Computed values

As substituting for Si at the Σ9 (221)[1-10] symmetric tilt grain boundary in diamond-cubic Si, substituting for Si 0.7 Å from the boundary plane, charge +1, one solute atom per 1.33 nm² by DFT-r2SCAN (remark: not checked against measurements; no finite-size charge correction) => segregation energy ΔE_seg from a bulk Si substitutional site (negative if bound) -0.05 eV